Ga2NP [P3m1], (11-20) surface, 5.3 Å film / PET-MAD-S 1.6 (machine-learned potential) / surface energy γ: 0.7 J m⁻²
IrPtGeSi [Pmn21], (100) surface, 3.6 Å film / optB88-vdW (remark: doubtful: it includes the strain energy of another functional's geometry) / surface energy γ: 1.2 J m⁻²
Y2ScNbO7 [Cm], (010) surface, 9.6 Å film / SevenNet-l3i5 (machine-learned potential) / surface energy γ: 1.2 J m⁻²
GaAlO3 [R-3], (0001) surface, 13.3 Å film / SevenNet-l3i5 (machine-learned potential) / surface energy γ: 0.9 J m⁻²
AlIn2P3 [Cc], (010) slab, 12.2 Å thin film / PET-OMAD-S (machine-learned potential) / surface energy γ: 0.8 J m⁻²
C2CrTi [R-3m], (11-20) slab, 5.9 Å thin film / LDA (remark: doubtful: it includes the strain energy of another functional's geometry) / surface energy γ: 3.3 J m⁻²
Mg5S3Se2 [Cm], (010) slab, 8.2 Å thin film / r²SCAN (remark: doubtful: it includes the strain energy of another functional's geometry) / surface energy γ: 0.6 J m⁻²
HfPSbTi [P63mc], (11-20) slab, 3.7 Å thin film / PET-OMat-S (machine-learned potential) / surface energy γ: 1.0 J m⁻²
NbC [P63/mmc], (10-10) surface, 9.6 Å film / PET-MAD-S 1.6 (machine-learned potential) / surface energy γ: 2.3 J m⁻²; vs expt.: NbC (Fm-3m): mean surface energy = 2.35 J/m²
Cu2IN [C2], (100) slab, 4.7 Å thin film / PET-OMAD-S (machine-learned potential) / surface energy γ: 0.5 J m⁻²
As2GaIn2P [P3m1], (11-20) slab, 4.2 Å thin film / SevenNet-0 (machine-learned potential) / surface energy γ: 0.4 J m⁻²
potassium hexafluororhodate(IV) [P-3m1], (10-10) slab, 14.8 Å thin film / SevenNet-l3i5 (machine-learned potential) / surface energy γ: 0.2 J m⁻²